| Compound | Symmetry | System | Method | Remark | top zone-centre optical mode [cm-1] |
|---|---|---|---|---|---|
| trigonal FeC6Si2N6 | P-3m1 | - | r²SCAN+rVV10 | without LO-TO splitting | 2264 |
| hexagonal Fe2CoNi | P-6m2 | - | MACE-MPA-0 (machine-learned potential) | without LO-TO splitting | 225 |
| C3H5Br5NNb | Pna21 | on the lattice of C3H5Cl5NNb | rVV10 | without LO-TO splitting | 3069 |
| Fe7Co3 | P3m1 | - | MACE-MPA-0 (machine-learned potential) | without LO-TO splitting | 192 |
| tetragonal MgK2SnS4 | P-42m | - | SevenNet-l3i5 (machine-learned potential) | without LO-TO splitting | 321 |
| tetragonal CdSb2 | I4122 | - | PBEsol | without LO-TO splitting | 172 |
| trigonal Hf4Sb2AsP | P-3m1 | - | PBEsol | without LO-TO splitting | 379 |
| cubic LiRa2ReO6 | Fm-3m | - | PET-MAD-S 1.6 (machine-learned potential) | without LO-TO splitting | 699 |